Calculated properties

TaV$_{6}$N$_{7}$ (R$\bar{3}$, #148) was studied in rev-vdW-DF2, where its density of states within about 0.4 eV of the Fermi level equals 0.692 states/eV per atom.

HfNb3O8 (Immm) was studied in PBE, where its density of states within about 0.4 eV of the Fermi level equals 0.556 states/eV per atom.

Within optB88-vdW, TaWMo$_{2}$Se$_{8}$ (P3m1, #156) (+2% (0001) biaxial strain) is found to have a density of states within about 0.4 eV of the Fermi level of 0.195 states/eV per atom.

ZrVP (Pnma, #62) ((100)-plane biaxial strain: -1.5%, cell clamped out of plane) was studied in PBEsol, where its density of states within about 0.4 eV of the Fermi level equals 0.486 states/eV per atom, its energy relative to the unstrained cell equals 10.20 meV/atom and its mean in-plane stress, positive in tension equals -7.131 GPa.